{"compound": "rhombohedral RbBO₂", "space_group": "R-3m", "method": "r²SCAN", "density [g/cm³]": 2.43, "energy above competing phases [meV/atom]": 177, "cohesive energy [eV/atom]": 5.42}
{"compound": "NaAl5Ti2O12", "space_group": "Pbam", "expt.": "density 3.6 g/cm³ (single crystal, X-ray density, Weissenberg X-ray diffraction)", "method": "r²SCAN", "density [g/cm³]": 3.64, "energy above competing phases [meV/atom]": -6, "cohesive energy [eV/atom]": 6.36}